Simulation summary

r²SCAN run on CoSi in P213, No. 198, bound P–vacancy pair, with the vacancy on the Co site,, P coordination: 6 Co + 4 Si, one Si atom shifted from Si site to Co site finished: P Bader charge = -0.41 e, Bader atomic volume of phosphorus = 12.1 Å^3
r²SCAN run on quartz-type GeO2, N_O–P_Ge, charge 0, atom: P with 1 N at 1.54 Å and 3 O at 1.58 to 1.59 Å, part of the defect finished: ground-state q_Bader(P) = 3.70 e
r²SCAN run on 3C-GaP, Te_P, charge +1, atom: P with 4 Ga at 2.33 to 2.37 Å, 3.9 Å from the defect finished: ground-state q_Bader(P) = -0.79 e, P Bader charge variation ΔQ with respect to the perfect lattice = 0.01 e
r²SCAN run on zinc-blende InP in F-43m, No. 216, C_P–v_P, charge +2, atom: P with 4 In at 2.49 to 2.61 Å, 4.2 Å from the defect finished: ground-state q_Bader(P) = -0.81 e, P Bader charge variation ΔQ with respect to the perfect lattice = 0.01 e
r²SCAN run on TiSi2 in Fddd, interstitial P, another low site, P takes a site of Si and pushes that atom out, P next to 5 Ti and 8 Si, host Si displaced off the lattice sites, 0.04 Å from the nearest ideal Si site finished: P Bader charge = -1.16 e, Bader atomic volume of phosphorus = 17.6 Å^3
r²SCAN run on interstitial P in amorphous Ti38B25N37, relaxation started from the biggest holes in the network, averaged over sites (remark: a learned potential made the glass) finished: electrons lost by P at its resting site (Bader analysis) = -0.65 e, QTAIM atomic volume of P at the equilibrium position = 17.6 Å^3, magnetic moment of P at rest = 0 Bohr magnetons, equilibrium distance between P and the closest atom = 1.85 Å
r²SCAN run on an extra P atom in amorphous Ru70Ta30, relaxed from the largest voids, mean over sites (remark: a learned potential made the glass) finished: electrons lost by P at its resting site (Bader analysis) = -0.53 e, QTAIM atomic volume of P at the equilibrium position = 12.6 Å^3, magnetic moment of P at rest = 0 Bohr magnetons, equilibrium distance between P and the closest atom = 2.27 Å
r²SCAN run on TiAlN2 in I41/amd, No. 141, interstitial P (P_i) diffusion, kick-out ground state (P substituting for N, the N ejected), highest-energy transition state of the three-dimensional diffusion network, 2 N, 1 Al and 1 Ti neighbours of P, Al atoms pushed off their sites finished: P Bader charge = 0.19 e, Bader atomic volume of phosphorus = 10.7 Å^3